Simulation summary

α-quartz SiO2 in P3221, C on O's site, charge 0, spin 1, about C1 symmetry, nucleus: O with 2 Si at 1.61 to 1.62 Å, 2.79 Å from the atom with the most spin by r2SCAN on HSE06 geometries -> ¹⁷O quadrupolar coupling constant C_Q -4.89 MHz, spin-up minus spin-down electron count in the atom's Voronoi cell 0.031 electrons
zinc-blende AlN co-doped with 2.08% Zn on the cation sublattice and 2.08% O on the anion sublattice, stress-free, Al47ZnN47O SQS supercell, one configuration by DFT (PBEsol) (remark: not checked against measurements) -> cell length a 4.380 Å